r2SCAN+rVV10 run on Si(110) surface with its remaining dangling bonds terminated by H, reaction Si2H6(g) → Si2H5* + H* (dissociative adsorption) at two top atoms that surface each other across a trough (bare Si and bare Si), 1.25 nm² supercell finished: zero-point vibrational contribution to the activation energy out of the adsorbed precursor state = -0.06 eV, ΔE_ZPE of the TS with respect to the separated reactants = -0.06 eV, ZPE(adsorbed state before reaction) − ZPE(separated reactants) = 0.00 eV, ZPE(product) − ZPE(separated reactants) = 0.06 eV
r2SCAN+rVV10 run on CaF2(111) slab, ligand transfer F* + SiCl4 → Cl* + SiFCl3, which hands Cl to a top Ca atom (originally bonded to 7 F), 1.52 nm² supercell finished: ZPE correction to E_a (from the adsorbed state) = 0.00 eV, ZPVE correction to the saddle-point energy relative to isolated reactants = 0.03 eV, ZPE correction to E_ads before reaction = 0.03 eV, reaction ZPE change, ΔZPE_rxn (separated products minus separated reactants) = 0.02 eV
r2SCAN+rVV10 run on α-cristobalite SiO2(101) with 4.9 single Si-OH groups per nm², etch step (*O)3Si(OH) + HCl(g) → (*O)3SiCl + H2O(g) (HCl replacing OH), 1.63 nm² supercell finished: ZPE correction to E_a (from the adsorbed state) = 0.08 eV, ZPVE correction to the saddle-point energy relative to isolated reactants = 0.14 eV, ZPE correction to E_ads before reaction = 0.06 eV, reaction ZPE change, ΔZPE_rxn (separated products minus separated reactants) = 0.05 eV
r2SCAN+rVV10 run on hydroxylated alpha-Al2O3 (0001) surface with 15.3 bridging OH groups per square nanometre, reaction O-H* + SiH2(NHtBu)2 → O-SiH2(NHtBu)* + tBuNH2 (first ligand exchange), 1.37 nm² supercell finished: zero-point vibrational contribution to the activation energy out of the adsorbed precursor state = -0.09 eV, ΔE_ZPE of the TS with respect to the separated reactants = -0.07 eV, ZPE(adsorbed state before reaction) − ZPE(separated reactants) = 0.02 eV, difference in zero-point energy between the separated products and the separated reactants (products minus reactants) = 0.03 eV
r2SCAN+rVV10 run on H-covered Si0.5Ge0.5(001)-(2×1) under −2.0% epitaxial strain, commensurate with Si, reaction BH3(g) + H* → BH2* + H2(g) (exchange with a surface group; the two bonds swap partners) at a surface Si atom, 2.36 nm² supercell (remark: one random arrangement of the alloy; other bonds change too) finished: zero-point correction to the activation barrier (from an intermediate) = -0.16 eV, ΔE_ZPE of the TS with respect to the separated reactants = -0.03 eV, difference in zero-point energy between the separated products and the separated reactants (products minus reactants) = -0.08 eV
r2SCAN+rVV10 run on a-InGaZnO4 surface, OH coverage 6.9 nm⁻², reaction O-H* + O-SiHCl2* → (O)2SiHCl* + HCl (later ligand exchange; following O-H* + SiHCl3 → O-SiHCl2* + HCl; the grafted Si is bonded to one O of the surface), 1.16 nm² supercell (remark: one patch of a glass that a learned potential made; the saddle covers only part of the step) finished: zero-point energy correction to the activation energy = 0.02 eV
r2SCAN+rVV10 run on NH2/NH-terminated β-Si3N4(0001) (6.0 NH2 nm⁻², 6.0 NH nm⁻²), reaction N-H* + SiH3(NSi2H6) → N-SiH3* + disilazane (first ligand exchange), 1.50 nm² supercell finished: zero-point vibrational contribution to the activation energy out of the adsorbed precursor state = -0.03 eV, ΔE_ZPE of the TS with respect to the separated reactants = 0.01 eV, ZPE(adsorbed state before reaction) − ZPE(separated reactants) = 0.04 eV, difference in zero-point energy between the separated products and the separated reactants (products minus reactants) = -0.02 eV
r2SCAN+rVV10 run on H/Ge(110) at a coverage of one H on every top-layer Ge atom, etch step (*Ge)(*GeH)2GeH + HF(g) → (*Ge)(*GeH)GeHF + *GeH2 (HF breaking the Ge-Ge chain bond), cell area 1.36 nm² finished: barrier ZPE correction (referenced to the adsorbed initial state) = -0.10 eV, ΔE_ZPE of the transition state vs. separated reactants = -0.06 eV, ΔE_ZPE of adsorption into the pre-reaction state = 0.04 eV, ZPE correction to ΔE_rxn (product relative to separated reactants) = 0.02 eV